Calculated properties

Formula; Symmetry; System; Method; Remark; Result; lab value
GeSi2O6; C2, no. 5; neutral Li interstitial (Li_i), 36-atom supercell, referenced to the pure elements; SevenNet-l3i5 (machine-learned potential); -; defect formation energy -1.04 eV; -
SrAg2Ge2; I4/mmm, no. 139; -; r²SCAN; -; "unit cell dimension a 4.459 Å; unit cell dimension c 10.80 Å"; a = 4.45, c = 10.85 Å (ThCr2Si2 type)
MgBiSbO6; P42nm; -; r²SCAN; -; E_form -1.67 eV per atom; -
TaMoSe3S; -; sheet; r²SCAN+rVV10; doubtful; work function Φ 5.72 eV; -
ordered MoS0.25Se1.75; P3m1, no. 156; P atom occupying a Se lattice site (PSe) (site 3 of 7), 1/21 substitution; PBE+D3(BJ); -; "unit cell dimension a 3.262 Å; unit cell dimension c 24.96 Å; mean distance between the dopant and its 3 nearest neighbours 2.412 Å; change in average atomic volume -1.217 %"; -
Cr2MoB12; Immm, no. 71; -; rSCAN; doubtful: it includes the strain energy of another functional's geometry; ΔH_mix relative to CrB4 (Immm) and MoB4 (Immm) 21.83 meV/atom; -
TaSnSe4; P2/m, no. 10; -; vdW-DF-C09; -; N(E) within ~0.2 eV of E_F 0.446 states/eV per atom; -
Hf2TiNiSi8; Pm, no. 6; neutral Si vacancy (VSi) (next to 2 Ni and 2 Si), supercell size: 24 atoms; GGA-PBEsol; -; "average outward breathing displacement of the defect's nearest neighbours -0.234 Å; maximum host-atom displacement 0.601 Å"; -
Ga5Al3N8; P3m1; neutral Al-on-Ga antisite (site 5 of 5), 48-atom cell, from the pure elements; PET-OMat-S (machine-learned potential); -; defect formation energy -1.91 eV; -
CuInSSe; P3m1, no. 156; (11-20) facet, t_film = 8.0 Å; GGA-PBE; -; CBM depth below vacuum 4.65 eV; -
Ni2RhTe4; C2/m, no. 12; -; GGA-PBE; -; N(E) within ~0.4 eV of E_F 0.585 states/eV per atom; -
SiSn; P3m1; -; GGA-PBE; -; N(E) within ~0.4 eV of E_F 0.156 states/eV per atom; -